Calculated properties

[r2SCAN+rVV10] FeTiS2I2 in Imm2: volume = 25.5 Å3/atom
[r2SCAN+rVV10] RbNa5As2 in P3m1: volume = 28.1 Å3/atom
[DFT-PBE] CsLi2GdI6 in R-3: volume = 46.9 Å3/atom
[r2SCAN+rVV10] B9P11 in Pm: volume = 13.2 Å3/atom